Calculated properties

Within r²SCAN+rVV10, monoclinic IrSbSe₄ (space group #12) is found to have a magnetization M of 0.0 μB per atom. spinel CdFe₂O₄ (space group #227) (temperature: 300) was studied in Boltzmann equation in r²SCAN, where its mean relative phonon linewidth at room temperature (BTE, r2SCAN) equals 3.92 % and its relative coherence contribution to the lattice thermal conductivity at room temperature (BTE, r2SCAN) equals 8.47 %. Within r²SCAN+DMFT at 600 K with a fixed double counting, paramagnetic, with an assumed rate for phonons, Sc6Ni5 (space group Immm) (remark: with mostly assumed scattering) is found to have a DMFT resistivity at 600 K of 48 uOhm cm and a thermopower at 600 K from DMFT of 8.4 μV K⁻¹. Within perturbation theory (r²SCAN), Cd2SeS (space group Pna21) (temperature: 600, bands: hse06, carriers: electrons, doping: 19) is found to have an electronic dielectric constant supplied to AMSET of 5.9. Within r2SCAN, tetragonal Cr₅B₂P (space group #140) is found to have an rms electron velocity at the Fermi level of 2.18 10⁵ m/s, a plasma frequency for light polarized along a of 2.86 eV, a plasma frequency ω_p along b of 2.86 eV and a plasma frequency along the c axis of 2.70 eV. tetragonal RbInTe₂ (space group #140) was studied in Boltzmann equation in r²SCAN+rVV10, where its relative coherence contribution to the lattice thermal conductivity at room temperature (BTE, r2SCAN) equals 4.62 %, its κ_L anisotropy (max/min) at room temperature from the r²SCAN phonon BTE equals 2.35, its minimum principal component of κ_ph(300 K) from the BTE at the r²SCAN level equals 1.01 W/(m K), its mean relative phonon linewidth at room temperature (BTE, r2SCAN) equals 2.07 % and its κ_l,avg (300 K, phonon BTE, r2SCAN) equals 1.46 W/(m K). orthorhombic Sc₃Co₂Ge₃ (space group #63) was studied in Meep, on r²SCAN, where its wire-grid extinction ratio (ER) at λ = 365 nm equals 29.0 dB and its pass-axis transmittance of the wire grid at 365 nm equals 65 %. Within r2SCAN, orthorhombic Sr₂Ti₃O₈ (space group #59) (temperature: 300) is found to have a r2SCAN BTE lattice thermal conductivity along c at room temperature of 4.05 W/(m K).